DFT results

Within RPBE on r2SCAN+rVV10 geometries, (001)-oriented polar orthorhombic HfO2 (space group Pca2_1) between short-circuited (110)-oriented molybdenum electrodes (8 cation planes thick, bcc Mo strained to fit the film, abrupt single-domain model, polarization counted from cubic fluorite, with 1 O removed for each outermost cation at its top interface, polarized away from the top interface) (remark: not checked against measurements) is found to have an electron barrier shift ΔΦ_e at the upper interface (nonstoichiometric minus stoichiometric) of -0.26 eV.

Within TASK on r2SCAN+rVV10 geometries, the short-circuited Ir/o-Hf0.5Zr0.5O2/Ir heterostructure (polar Pca2_1 phase, all layers (111)-oriented) (6 cation planes thick, ordered alloy, fcc Ir strained to fit the film, abrupt single-domain model, polarization counted from cubic fluorite, with 1/2 F added for each outermost cation at its top interface, polarized toward the top interface) (remark: not checked against measurements) is found to have an electron barrier shift ΔΦ_e at the upper interface (nonstoichiometric minus stoichiometric) of 0.25 eV.

Within TASK on r2SCAN+rVV10 geometries, a wurtzite Al0.67Sc0.33N(0001) film sandwiched between Ti-terminated TiN(111) electrodes under short-circuit conditions (8 cation planes thick, ordered alloy with zigzag chains of the rarer cation, rock-salt TiN strained to fit the film, abrupt single-domain model, with Al in place of all the outermost cations at its top interface, polarized away from the top interface) (remark: not checked against measurements; the electrode is strained by up to 5.6%) is found to have an electron barrier shift ΔΦ_e at the upper interface (nonstoichiometric minus stoichiometric) of 0.03 eV.

a ferroelectric Pca2_1 Hf0.5Zr0.5O2(001) film sandwiched between Ti-terminated TiN(111) electrodes under short-circuit conditions (8 cation planes thick, ordered alloy, rock-salt TiN strained to fit the film, abrupt single-domain model, polarization counted from cubic fluorite, with Y in place of all the outermost cations and 1/2 O removed for each outermost cation at its top interface, polarized toward the top interface) was studied in r2SCAN+rVV10 (remark: not checked against measurements; the reference film became distorted at an interface), where its electron barrier shift ΔΦ_e at the upper interface (nonstoichiometric minus stoichiometric) equals 0.12 eV.